First-principles data

crystal  space group  system  theory  result  measured
ordered In0.75Al0.25Bi  Pm, No. 6  -  r²SCAN+rVV10  electronic DOS in a window of about ±0.2 eV centered on the Fermi energy 0.032 states/eV per atom  -
ZnGeP2 (ZGP)  P-4m2, No. 115  +2% biaxial strain parallel to (001)  r²SCAN  theoretical band-gap energy 0.35 eV  unstrained ZnGeP2 (chalcopyrite, I-42d): band gap 2.2 eV (0 K, direct)
Ti4SbN2S  P-6m2, No. 187  keeping the Ti4AsN2S lattice  r²SCAN  average nearest-neighbour interatomic distance 2.220 angstrom; mean Sb-site bond distance (CN = 6) 2.745 angstrom  -
AlBNP  Pmm2, No. 25  uniaxially strained by +1.2% along [001]  OFR2  mean atomic volume 11.3 A^3/atom  -
hexagonal-diamond germanium  -  uniaxially strained by +1.5% along [1-100]  Tersoff (force field)  energy relative to the unstrained structure 2.248 meV/atom; uniaxial stress (tension positive) 2.118 GPa  -
PbCdSn2Sb4  I-4, No. 82  +0.8% biaxial strain parallel to (001)  PET-OMat-S (machine-learned potential)  mean atomic volume 39.4 A^3/atom  -
Cd2HgZnSe4  P-4m2  -  PBEsol  elastic modulus C44 24.38 GPa; Poisson's ratio from the Hill-averaged bulk and shear moduli 0.357; isotropic aggregate VP 3.526 km/s; transverse elastic wave velocity in the polycrystal 1.663 km/s; Debye temperature (elastic) 186.3 K  -
LaAuSn  P6_3mc, No. 186  (0001) in-plane biaxial strain of +2%, no out-of-plane cell relaxation  PBEsol  energy relative to the unstrained structure 12.91 meV/atom; ⟨σ∥⟩ (tension positive) 3.864 GPa  -